We ran RPBE//rev-vdW-DF2 on the reaction 9/13 Al3Ta(s) + Al(CH3)3(g) → 10/13 Al4C3(s) + 9/13 TaC(s) + 9/2 H2(g) (remark: this method missed its lab check, putting depositions too far uphill) and found that its reaction energy (electronic) is 1.38 eV, its reaction free energy at 200 °C with each gas at 1 bar is -0.84 eV, its reaction free energy at 300 °C with each gas at 1 bar is -1.13 eV and its reaction free energy at 400 °C with each gas at 1 bar is -1.44 eV.
When the nearest metal to an H on metal at interstitial H (charge -1) in amorphous InGaZnO₄ is calculated with r2SCAN ΔSCF (remark: not checked against measurements; a learned potential made the glass; without the cell's charged background, about 0.2 eV higher per unit of positive charge; some sites include a lasting rearrangement of the glass; most sites probably have a lower form), the In 3d BE shift vs. the defect-free film's In mean (average of 16 In sites) is -0.06 eV, the In 3d BE shift vs. the defect-free film's In mean (lowest of 16 In sites) is -0.51 eV, the highest In 3d core-level shift among 16 In sites, relative to the mean In 3d binding energy of the defect-free film is 0.24 eV, the mean core-level binding-energy shift ΔEB of In 3d (8 sites bonded to 4 O and 1 H, zero at the In average of the defect-free film) is 0.03 eV, the mean core-level binding-energy shift ΔEB of In 3d (8 sites bonded to 5 O and 1 H, zero at the In average of the defect-free film) is -0.14 eV and the Zn 2p BE shift vs. the defect-free film's Zn mean (average of 30 Zn sites) is -0.04 eV.